Calculated properties

Task: estimate the rMS-RPBEl result for Zn3Ti in P63/mmc, No. 194 (remark: doubtful: it includes the strain energy of another functional's geometry).
Answer: enthalpy of formation -0.20 eV per atom

Q: What does DFT (LDA) give for Ga7P2Bi3Sb2 in R3m, No. 160 (remark: doubtful: it includes the strain energy of another functional's geometry)?
A: The enthalpy of formation is -0.07 eV per atom.

Task: estimate the DFT-PBEsol result for InCu4Au in F-43m, No. 216.
Answer: enthalpy of formation -0.03 eV per atom

Task: estimate the DFT-PBEsol result for Sc2Ni2Te in P-6m2.
Answer: enthalpy of formation -0.68 eV per atom

Task: estimate the MACE-MPA-0 (machine-learned potential) result for CdSr2O3 in Immm, No. 71.
Answer: enthalpy of formation -2.20 eV per atom

Q: What does DFT-r2SCAN give for Cd4HgS5 in I-4?
A: The enthalpy of formation is -0.70 eV per atom.

Task: estimate the PET-OMat-S (machine-learned potential) result for ZrAgZn2 in Fm-3m.
Answer: enthalpy of formation -0.19 eV per atom

Task: estimate the DFT-HSE06 result for CdTlF6 in R-3 (remark: doubtful: it includes the strain energy of another functional's geometry).
Answer: enthalpy of formation -1.61 eV per atom

Task: estimate the DFT-r2SCAN result for MoSiGe in P3212, No. 153.
Answer: enthalpy of formation -0.21 eV per atom

Task: estimate the PET-OMat-S+D3(BJ) (machine-learned potential) result for CdLiTeI in R3m, No. 160.
Answer: enthalpy of formation -0.85 eV per atom

Q: What does SevenNet-0 (machine-learned potential) give for Mo3NbCN in Imm2, No. 44?
A: The enthalpy of formation is -0.44 eV per atom.

Q: What does BLYP give for ScZrRhCu in F-43m (remark: doubtful: it includes the strain energy of another functional's geometry)?
A: The enthalpy of formation is -0.60 eV per atom.